According to r2SCAN+rVV10, a surface Mo atom (bonded to O and 10 Mo, and to N of the adsorbate; 0.9 Å below the adsorbate-free surface's top heavy atom; one of 2 alike) beside intact adsorbed Hf(NMe2)4 on Mo(110) slab with a p(2×1) array of O adatoms in threefold-coordinated hollows (½ monolayer) (coverage = 0.89/nm2) (remark: partly dissociated, with a bond stretched by over 18%; at best metastable, as a reacted form is lower) has a Mo–O bond length of 2.22 angstrom, a min. Mo-Mo bond distance of 2.56 angstrom, a maximum Mo–Mo bond length of 3.32 angstrom and a Mo(surface)-N(adsorbate) bond distance of 2.30 angstrom.